Task: estimate the GGA-PBEsol result for a dilute Cr dopant in TiTa3C4 (Pm-3m).
Answer: heat of solution of Cr on Ti's site 0.66 eV, heat of solution of Cr on Ti's site at saturation 1.01 eV and change of volume by one atom of Cr on Ti's site -1.7 Å³